Simulation summary

crystal; space group; method; remark; RPBE ΔE_ads(*S) [eV]
SnCuMg; F-43m; RPBE; −1.20 eV on another face; -1.83